Calculated properties

We ran HSE06 on an O vacancy with added 2 Cl near the interface of SiO2 on Si(001) (model 2) (in the silicon, 0.8 Å away from interface 1) (remark: one site in one model; one charge is only metastable; the passivant doesn't stay bonded at the defect; includes a wider rearrangement of the stack; this method missed its lab check) and found that its defect level (0/-2) above E_V of silicon is 1.81 eV.
When a complex of one oxygen vacancy and 2 hydrogen atoms near the interface of HfSiO₄ on Si(001) (interface 1 (upper Si(001) against HfSiO₄) + 0.4 Å into a-HfSiO₄) is calculated with TASK (remark: one site in one model; a metastable level in HSE06; its depth differs with its charge; the same calculation in HSE06 missed its lab check), the defect level (+2/+1) above E_V of silicon is 0.62 eV.